c-elemental silicon, substitutional As next to substitutional Pt (AsSi–PtSi), net magnetization 1 μB (q = 0), 2 μB (q = -1) by HSE06 (remark: the spin is unsure) -> mass-weighted atomic displacement between the relaxed 0 and -1 charge states 1.55 amu^½ Å, largest atomic displacement between the 0 and -1 charge states 0.09 angstrom
α-Al2O3 (R-3c), C on O's site next to a vacancy of O, net spin 0 μB at charge +2 and 1 μB at charge +1, in a metastable form at charge +1 by HISS (remark: it has rearranged away from the named sites) -> mass-weighted atomic displacement between the relaxed +2 and +1 charge states 3.23 amu^½ Å, largest atomic displacement between the +2 and +1 charge states 0.59 angstrom
low quartz (silicon dioxide), B incorporated on the Si sublattice next to P incorporated on the Si sublattice (BSi–PSi), total magnetization (μB): 1 for q = +1, 0 for q = 0, metastable minimum for q = 0 by DD-r²SCAN -> mass-weighted atomic displacement between the relaxed +1 and 0 charge states 4.05 amu^½ Å, largest atomic displacement between the +1 and 0 charge states 0.59 angstrom
4H-carborundum, Cl incorporated on the C sublattice next to F in an interstitial position (Cl_C–F_i), at the k site of C, total magnetic moment 0 μ_B for q = +2 and 1 μ_B for q = +1 by r²SCAN -> mass-weighted atomic displacement between the relaxed +2 and +1 charge states 1.54 amu^½ Å, largest atomic displacement between the +2 and +1 charge states 0.24 angstrom